Computed values

Q: What does PBEsol ΔSCF on r2SCAN+rVV10 geometries give for a Hf atom (in C7H11HfN; bonded to N and 5 C, and to 3 O of the surface) of the adsorbed product of the step O-H* + O-Hf(C5H5)(NMe2)2* → (O)2Hf(C5H5)(NMe2)* + HNMe2 (earlier: HfCp(NMe2)3 binds at O-H and loses NMe2 as HNMe2) on amorphous HfO2 bearing 6.7 OH groups per square nanometer (0.84 nm⁻² coverage) (remark: not checked against measurements; one small patch, and a learned potential made the glass; the product may have lower forms; less sure for a transition metal in a compound)?
A: The Hf 4f7/2 XPS chemical shift relative to hafnium bonded to 3 N and 5 C in gaseous cyclopentadienyl tris(dimethylamino)hafnium is 0.09 eV.